Computed values

Within B3LYP, a neutral Zn vacancy (VZn) in orthorhombic F2 Zn1 (Pbcn) (supercell size: 24 atoms) is found to have a calculated widest gap near the Fermi level of 5.465 eV, a calculated gap between filled and empty levels of 0.000 eV, a net spin moment of the cell of 2 μB and a largest spin moment on one atom of 0.164 μB. In the lab, undoped F2 Zn1 (P42/mnm) shows a band gap of 7.0 eV.